{"formula": "Pt2AgAu4", "sg": "P1", "xc": "r2SCAN", "mean net atomic charge of Pt from Bader analysis [e]": -0.14, "mean net atomic charge of Ag from Bader analysis [e]": 0.29, "mean net atomic charge of Au from Bader analysis [e]": 0.00}
{"formula": "AuSn6Se3S2", "sg": "C2/m", "xc": "r²SCAN+rVV10", "mean net atomic charge of Au from Bader analysis [e]": -0.92, "mean net atomic charge of Sn from Bader analysis [e]": 0.93, "mean net atomic charge of Se from Bader analysis [e]": -0.86, "mean net atomic charge of S from Bader analysis [e]": -1.04}